## Ru(0001) with a quarter monolayer of atomic oxygen adsorbed at hcp hollows in a (2×2) arrangement, Si atom (bonded to 3 O and C) of intact adsorbed Si(nPr)(OMe)3, at a coverage of 0.57/nm²
r2SCAN+rVV10 results
shortest bond length Si-O: 1.62 Å
longest bond length Si-O: 1.67 Å
bond length Si-C: 1.85 Å
height above the adsorbate-free surface's top heavy atom: 2.2 Å

## reaction Ni(EtCp)2* → Ni(cyclo[C(CHCH3)CHCHCHCH])(EtCp)* + H* on Ni/Si-terminated NiSi(111) precovered with 2.6 Si per nm², surface cell area 1.54 nm²
RPBE//rev-vdW-DF2 results
activation barrier from the adsorbed reactant: 0.88 eV
energy of the transition state relative to the gas-phase reactant: 0.54 eV